Computed values

[DD-RSH-CAM with spin-orbit coupling] Rb(H2SeO3)(HSeO3) (P212121), on the r2SCAN structure: calculated E_g = 7.92 eV [expt.: optical gap 4.84 eV (single crystal, 293 K, optical absorption edge)]